We ran DFT-PBE on the GdKOSe (11-20) surface [R3m, rhombohedral] (5.8 Å film) and found that its maximum atom-resolved spin moment is 6.773 Bohr magnetons.

We ran DFT-PBEsol on TiBrCl [P4/nmm, tetragonal] and found that its maximum atom-resolved spin moment is 1.794 Bohr magnetons.

Measurements on CrNaSe2 (R-3m) find an ordered moment of 2.3 μB (for Cr, neutron diffraction). When CrNaSe$_{2}$ [R-3m, rhombohedral] is calculated with DFT-PBE, the maximum atom-resolved spin moment is 3.011 Bohr magnetons.

When Zn$_{6}$Eu$_{3}$As$_{4}$P$_{2}$ [C2/m, monoclinic] is calculated with DFT-PBEsol, the maximum atom-resolved spin moment is 6.713 Bohr magnetons and the ΔH$_{mix}$ relative to EuZn$_{2}$P$_{2}$ (P-3m1) and EuZn$_{2}$As$_{2}$ (P-3m1) is 2.853 meV atom⁻¹.